At the HSE06 on r2SCAN geometries level, an O atom (bonded to 3 Ga; 2.68 Å from the defect) at interstitial H (charge -1; as H on metal; nearest metals In at 1.8 Å, Ga at 1.9 Å, Ga at 2.3 Å, In at 2.6 Å and Ga at 3.7 Å) in a-InGaZnO (In:Ga:Zn = 3:2:1) (remark: such values missed their lab check; a learned potential made the glass; usually not the lowest form at this charge; includes a lasting rearrangement of the glass) shows a quadrupole coupling C_Q of ¹⁷O of 5.65 MHz. According to DD-PBE0 on HSE06 geometries, the Li-Ag pair (Li$_{\mathrm{Zn}}$–Ag$_{\mathrm{Zn}}$) in zincite (ZnO) (charge -1, spin 1/2, about Cs symmetry, nucleus: Li with 4 O at 1.92 to 2.09 Å, part of the defect, 2.87 Å from the atom with the most spin) has an isotropic ⁷Li hyperfine coupling a of -1.21 MHz, an axial ⁷Li hyperfine coupling b (A∥ = a + 2b) of 1.04 MHz, a quadrupole coupling eQVzz/h of ⁷Li of -0.10 MHz and a net spin on the atom (in its Voronoi cell) of 0.002 electrons. At the RPBE//r2SCAN+rVV10 level, the reaction H(g) → H(surface) on ZrN(100) + 2.4 H/nm² (adsorbed on the bare surface) (lateral cell area of 0.84 nm²) (remark: not checked against measurements) shows a mean reaction energy (from zero up to this coverage) of -2.26 eV. At the rev-vdW-DF2 level, Hf(NH)F2 adsorbed on Hf/N-terminated HfN(100) shows a net Bader charge on the adsorbate of -0.66 e, a work function change on adsorption (one adsorbate per 1.03 nm²) of 0.97 eV and a highest harmonic wavenumber of the adsorbate of 3431 cm-1.